First-principles data

Formula	Space group	Functional	Average Pt-site bond length (10 nearest neighbors) [angstrom]
Zr$_{2}$CoPtSi$_{2}$	C2/m	r2SCAN meta-GGA	2.723
Mg2Pt2Si3	C2/m	r2SCAN meta-GGA	2.677